When the reaction PHC(CH3)3* → PH* + H* + CH2C(CH3)2(g) (β-hydride elimination; the group's β H atom goes to a surface Si atom that is three or more bonds from its site) at the two atoms of one dimer (Si-PHC(CH3)3 and Si-H) on otherwise clean Si(001)-2×1 (2.36 nm² cell) is calculated with transition-state theory on RPBE//r2SCAN+rVV10 (remark: not checked against measurements; the surface rearranged as it relaxed), the log10 of the rate constant in s⁻¹ at 400 °C is 3.3, the log10 of the rate constant in s⁻¹ at 600 °C is 5.6, the log10 of the rate constant in s⁻¹ at 800 °C is 7.0 and the log10 of the rate constant in s⁻¹ at 1000 °C is 8.0. We ran transition-state theory on rev-vdW-DF2//r2SCAN+rVV10 on the reaction O-HfCl3* + OH → O-HfCl2(OH)* + Cl (ligand's substitution by a radical; following O-H* + HfCl4 → O-HfCl3* + HCl; the grafted Hf is bonded to one O and one OH of the surface) on low-cristobalite SiO2(101) with 4.9 single silanol groups per square nanometre (1.63 nm² slab cell) (remark: not checked against measurements; a lower path may exist; an electron probably moves on adsorption; the products lie above the transition state; the saddle may be that of another motion; the surface has already gained unpaired spins) and found that its log10 k_ads→TS (k in s⁻¹) at 100 °C is 3.2, its log10 k_ads→TS (k in s⁻¹) at 200 °C is 5.0, its log10 k_ads→TS (k in s⁻¹) at 300 °C is 6.2 and its log10 k_ads→TS (k in s⁻¹) at 400 °C is 7.0. When the reaction C3H8(g) → CH(CH3)2* + H* (dissociative adsorption; CH(CH3)2 goes to the Si atom and H to the C atom) at an atom of a step's edge and the lower terrace's nearest (bare Si and bare C) on otherwise H-passivated 4H-SiC(000-1) surface with bilayer-high steps (2.62 nm² slab cell) is calculated with transition-state theory on HSE06-D3(BJ)//r2SCAN+rVV10 (remark: r2SCAN+rVV10 missed its lab check on barriers), the log10 k_ads→TS (k in s⁻¹) at 1100 °C is 11.5 and the log10 k_ads→TS (k in s⁻¹) at 1350 °C is 11.8. We ran transition-state theory on ωB97M-V//r2SCAN+rVV10 on the reaction SiH2(g) + Cl* → SiH2Cl* (insertion in a surface bond) at a surface Ge atom next to Si on Cl-covered Si(001)-2×1 (2.36 nm² cell) (remark: not checked against measurements; a higher saddle may lie on the way; a lower path may exist) and found that its log10 k_ads→TS (k in s⁻¹) at 400 °C is 4.8, its log10 k_ads→TS (k in s⁻¹) at 600 °C is 6.7, its log10 k_ads→TS (k in s⁻¹) at 800 °C is 7.8 and its log10 k_ads→TS (k in s⁻¹) at 1000 °C is 8.6. We ran transition-state theory on ωB97M-V//r2SCAN+rVV10 on the reaction O-Hf(NMe2)3* → O-HfH(NMe2)2* + MeN=CH2 (β-hydride elimination; following O-H* + Hf(NMe2)4 → O-Hf(NMe2)3* + HNMe2; the grafted Hf is bonded to two O of the surface) on hydroxylated m-HfO2(-111) (2.3 terminal OH nm⁻², 2.3 bridging OH nm⁻²) (1.31 nm² slab cell) (remark: not checked against measurements; the products lie above the transition state; the saddle may be that of another motion) and found that its log10 of the rate constant in s⁻¹ at 100 °C is -11.6, its log10 of the rate constant in s⁻¹ at 200 °C is -6.5, its log10 of the rate constant in s⁻¹ at 300 °C is -3.2 and its log10 of the rate constant in s⁻¹ at 400 °C is -0.9. When the reaction H* + H* → H2(g) (recombinative desorption) at neighbouring atoms of two dimers in one row (Si-H and Si-H) on otherwise clean Si(001)-2×1, with one Sb atom as the first atom's partner in its dimer (2.36 nm² cell) is calculated with transition-state theory on rev-vdW-DF2//r2SCAN+rVV10 (remark: r2SCAN+rVV10 missed its lab check on barriers; a bare dimer is flat rather than buckled in some state), the log10 of the rate constant in s⁻¹ at 400 °C is -0.8, the log10 of the rate constant in s⁻¹ at 600 °C is 2.6, the log10 of the rate constant in s⁻¹ at 800 °C is 4.8 and the log10 of the rate constant in s⁻¹ at 1000 °C is 6.3. We ran transition-state theory on r2SCAN+rVV10 on the reaction H* + H* → H2(g) (recombinative desorption) at the two atoms of one dimer (Si-H and Sn-H) on otherwise bare Si(001)-(2×1) (2.36 nm² slab cell) (remark: this method missed its lab check on barriers; the surface rearranged as it relaxed) and found that its log10 of the rate constant in s⁻¹ at 400 °C is 1.9, its log10 of the rate constant in s⁻¹ at 600 °C is 4.6, its log10 of the rate constant in s⁻¹ at 800 °C is 6.2 and its log10 of the rate constant in s⁻¹ at 1000 °C is 7.4. We ran transition-state theory on rev-vdW-DF2//r2SCAN+rVV10 on the reaction N-GaMe2* + NH3 → N-GaMe(NH2)* + CH4 (co-reactant's ligand exchange; following N-H* + GaMe3 → N-GaMe2* + CH4; the grafted Ga is bonded to one N and one NH2 of the surface) on GaN(10-10) with NH2 on every surface Ga and H on every surface N, one per atom (0.99 nm² slab cell) (remark: r2SCAN+rVV10 missed its lab check on barriers) and found that its log10 k_ads→TS (k in s⁻¹) at 300 °C is -3.0 and its log10 k_ads→TS (k in s⁻¹) at 400 °C is -0.5. We ran transition-state theory on ωB97M-V//r2SCAN+rVV10 on the reaction O-H* + O-ZrCl3* → (O)2ZrCl2* + HCl (later ligand exchange; following O-H* + ZrCl4 → O-ZrCl3* + HCl; the grafted Zr is bonded to one O and two OH of the surface) on hydroxyl-covered α-Al2O3(0001) surface bearing 15.3 bridging OH groups nm⁻² (1.37 nm² slab cell) (remark: r2SCAN+rVV10 missed its lab check on barriers; other bonds change too; the products lie above the transition state) and found that its log10 of the rate constant in s⁻¹ at 100 °C is -8.3, its log10 of the rate constant in s⁻¹ at 200 °C is -3.7, its log10 of the rate constant in s⁻¹ at 300 °C is -0.7 and its log10 of the rate constant in s⁻¹ at 400 °C is 1.4. We ran transition-state theory on HSE06-D3(BJ)//r2SCAN+rVV10 on the reaction N-H* + AlCl3 → N-AlCl2* + HCl (first ligand exchange) on β-Si3N4(0001) with 6.0 NH2 and 6.0 NH per nm² (1.50 nm² cell) (remark: r2SCAN+rVV10 missed its lab check on barriers; the products lie above the transition state; the saddle may be that of another motion) and found that its log10 k_ads→TS (k in s⁻¹) at 100 °C is -4.2, its log10 k_ads→TS (k in s⁻¹) at 200 °C is -0.6, its log10 k_ads→TS (k in s⁻¹) at 300 °C is 1.8 and its log10 k_ads→TS (k in s⁻¹) at 400 °C is 3.5. When the reaction H* + H* → H2(g) (recombinative desorption) at neighbouring atoms of two dimers in one row (Ge-H and Ge-H) on H-covered pseudomorphic Ge0.875Sn0.125(001)-2×1 with the in-plane lattice of Ge, film strain −1.9% (2.56 nm² slab cell) is calculated with transition-state theory on RPBE//r2SCAN+rVV10 (remark: r2SCAN+rVV10 missed its lab check on barriers; one random arrangement of the alloy), the log10 of the rate constant in s⁻¹ at 300 °C is 3.6, the log10 of the rate constant in s⁻¹ at 400 °C is 5.0 and the log10 of the rate constant in s⁻¹ at 500 °C is 6.1. We ran transition-state theory on rev-vdW-DF2//r2SCAN+rVV10 on the reaction O-Si(OEt)3* + H2O → O-Si(OH)(OEt)2* + EtOH (co-reactant's ligand exchange; following O-H* + Si(OEt)4 → O-Si(OEt)3* + EtOH; the grafted Si is bonded to one O of the surface) on amorphous InGaZnO4 with 6.9 OH per nm² (1.16 nm² cell) (remark: r2SCAN+rVV10 missed its lab check on barriers; one patch of a glass that a learned potential made; the barrier may be largely the molecule's release from another site) and found that its log10 k_ads→TS (k in s⁻¹) at 300 °C is 1.6 and its log10 k_ads→TS (k in s⁻¹) at 400 °C is 3.2. We ran transition-state theory on RPBE//r2SCAN+rVV10 on the reaction O-Zr(C5H5)(NMe2)2* + O3 → O-Zr(NMe2)2(C5H5O3)* (oxidant's insertion; following O-H* + ZrCp(NMe2)3 → O-Zr(C5H5)(NMe2)2* + HNMe2; the grafted Zr is bonded to two O of the surface) on hydroxylated m-ZrO2(-111) with 4.5 bridging OH groups per nm² (1.33 nm² slab cell) (remark: not checked against measurements; a higher saddle may lie on the way; an electron probably moves on adsorption; one determinant describes ozone poorly; the surface has already gained unpaired spins) and found that its log10 k_ads→TS (k in s⁻¹) at 100 °C is 3.6, its log10 k_ads→TS (k in s⁻¹) at 200 °C is 5.7, its log10 k_ads→TS (k in s⁻¹) at 300 °C is 7.1 and its log10 k_ads→TS (k in s⁻¹) at 400 °C is 8.0. We ran transition-state theory on rev-vdW-DF2//r2SCAN+rVV10 on the reaction Cl* + H* → HCl (ligand's removal by adsorbed hydrogen; following HCl → Cl* + H*) on clean (0001) surface of Ru (1.01 nm² slab cell) (remark: not checked against measurements; the products lie above the transition state) and found that its log10 of the rate constant in s⁻¹ at 100 °C is -12.5, its log10 of the rate constant in s⁻¹ at 200 °C is -6.7, its log10 of the rate constant in s⁻¹ at 300 °C is -2.9 and its log10 of the rate constant in s⁻¹ at 400 °C is -0.3. We ran transition-state theory on rev-vdW-DF2//r2SCAN+rVV10 on the reaction BH3(g) → BH2* + H* (dissociative adsorption) at the two atoms of one dimer (bare Ge and bare Ge) on clean Si0.75Ge0.25(001)-(2×1) with a_in-plane = a_Si (ε = −1.0%) (2.36 nm² slab cell) (remark: r2SCAN+rVV10 missed its lab check on barriers; one random arrangement of the alloy) and found that its log10 k_ads→TS (k in s⁻¹) at 400 °C is 12.0, its log10 k_ads→TS (k in s⁻¹) at 600 °C is 12.3 and its log10 k_ads→TS (k in s⁻¹) at 800 °C is 12.4.